Calculated properties

We ran HSE06 hybrid DFT on the neutral hydrogen interstitial in BPSe4 (I-4, tetragonal) (30 atoms per supercell) (remark: doubtful) and found that its theoretical largest gap near E_F is 0.929 eV.
We ran r2SCAN meta-GGA on FeCoPt4Ni4 (110) (P4mm, tetragonal) (7.5 Å thick) and found that its specific surface energy is 2.24 J/m2.
When SrPb2Te3 (11-20) (P-3m1, trigonal) (11.5 Å thick) is calculated with HSE06 hybrid DFT, the EA is 3.32 eV.
We ran r2SCAN meta-GGA on a neutral vacancy on the tantalum sublattice in TaNbSn (I4mm, tetragonal) (27-atom host supercell, chemical potentials taken from the elemental phases) and found that its formation energy is 1.88 eV.
We ran HSE06 hybrid DFT on MgSnGe2O6 (001) (C2/c, monoclinic) (5.4 Å thick) and found that its mean distance to the closest neighbouring atom is 1.785 angstrom, its film thickness (nucleus to nucleus) is 3.887 angstrom and its shortest interatomic distance d_min is 1.698 angstrom.
When Pd7In (100) (I4/mmm, tetragonal) (3.9 Å thick) is calculated with r2SCAN meta-GGA, the mean distance to the closest neighbouring atom is 2.737 angstrom, the film thickness (nucleus to nucleus) is 2.000 angstrom and the shortest interatomic distance d_min is 2.710 angstrom.
When a lithium dopant on a gold site in BaAuCu (P-6m2, hexagonal) (site fraction 1/8) is calculated with DFT (PBEsol), the substitutional energy is 1.34 eV.
When a tungsten dopant on a molybdenum site in MoRu2Ni2 (I4mm, tetragonal) (site fraction 1/5) is calculated with BLYP, the electronic density of states near the Fermi level (within about 0.4 eV) is 1.246 states/eV per atom.
When a (10-10) thin film of MgCd3Zn2S6 (t_film ≈ 12 Å, surface ∥ parent {11-20}_hex, O replacing the outermost S) is calculated with r2SCAN meta-GGA, the EA is 3.76 eV.
We ran DFT (PBEsol) on RbKTlFeO4 (I-4, tetragonal) (remark: not the ground state) and found that its energy relative to the composition-weighted average of K2TlFeO4 and Rb2TlFeO4 in their I-4 forms is 8.096 meV per atom.
We ran HSE06 hybrid DFT on a neutral P vacancy (site 4 of 5) in In7P5Sb2 (P1) (28-atom cell, from the pure elements) (remark: doubtful: it includes the strain energy of another functional's geometry) and found that its formation energy is 2.77 eV.
When GdIn (R-3m, rhombohedral) is calculated with AM05+U, the magnetization M is 3.60 μB/atom.
When a neutral indium self-interstitial in In2Al2P3As (Fmm2, orthorhombic) (32-atom host supercell, chemical potentials taken from the elemental phases) is calculated with r2SCAN+SOC (remark: doubtful: it includes the strain energy of another functional's geometry), the formation energy is 4.65 eV.
When Au2In (100) (Cmc2_1, orthorhombic) (6.6 Å thick) is calculated with r2SCAN meta-GGA (remark: doubtful: it includes the strain energy of another functional's geometry), the specific surface energy is 0.81 J/m2.
When a selenium dopant on a tellurium site (5-fold site) in CsRbTe3 (Cc, monoclinic) (site fraction 1/18) is calculated with revPBE0, the theoretical largest gap near E_F is 1.797 eV and the theoretical energy gap between occupied and unoccupied states is 1.797 eV.
We ran HSE12s on LaAuO (101) (P4/nmm, tetragonal) (7.0 Å thick) and found that its theoretical energy gap is 0.99 eV.